First-principles data

We ran r2SCAN on an O atom (of a hydroxyl; neighbours Ga at 1.90 Å (which has 4 O), In at 2.25 Å (6 O); H at 0.979 Å; 0.98 Å from the defect) at interstitial H (charge -1; as a hydroxyl; nearest metals Ga at 2.5 Å, In at 2.6 Å, In at 2.6 Å, Ga at 2.6 Å and In at 3.1 Å) in a-In–Ga–Zn–O with cation ratio In:Ga:Zn = 3:1:1 (remark: such values missed their lab check; a learned potential made the glass; metals trap two of the electrons, and in HSE06 such forms are almost never as stable as charge +1) and found that its electric quadrupole coupling constant C_Q of the O-17 nucleus is -6.01 MHz and its asymmetry parameter of the nuclear quadrupole interaction is 0.49.